crystal & space group & theory & result \\
\hline
La$_{2}$RuPt$_{3}$Si$_{4}$ & P-4m2 & r²SCAN & shortest Pt–Si distance 2.45 Å; shortest Ru–Si distance 2.46 Å; shortest La–Pt distance 3.23 Å \\
Cs2PtVS4 & Fddd & r2SCAN+rVV10 & shortest V–S distance 2.19 Å; shortest Pt–S distance 2.36 Å; shortest Cs–S distance 3.47 Å \\
Mn$_{2}$NbSe$_{6}$ & C2/m & r2SCAN+rVV10 & shortest Mn–Se distance 2.47 Å; shortest Nb–Se distance 2.58 Å \\
YZrIrO$_{6}$ & P-31c & r²SCAN & shortest Ir–O distance 1.97 Å; shortest Zr–O distance 2.10 Å; shortest Y–O distance 2.29 Å \\
Y$_{12}$Ni$_{6}$Ag & Im-3 & r²SCAN & d$_{NN}$(Ni–Ni) 2.37 Å; shortest Y–Ni distance 2.65 Å; shortest Y–Ag distance 3.46 Å \\
SrMg$_{2}$ Laves phase & - & r²SCAN & d$_{NN}$(Mg–Mg) 3.20 Å; shortest Sr–Mg distance 3.74 Å \\
AgGaSiO$_{4}$ & I-4 & r²SCAN & shortest Si–O distance 1.63 Å; shortest Ga–O distance 1.83 Å; shortest Ag–O distance 2.39 Å \\
C$_{12}$H$_{16}$O$_{3}$ & P-1 & r2SCAN+rVV10 & shortest H–O distance 0.97 Å; shortest C–H distance 1.08 Å; shortest C–O distance 1.23 Å; d$_{NN}$(C–C) 1.38 Å \\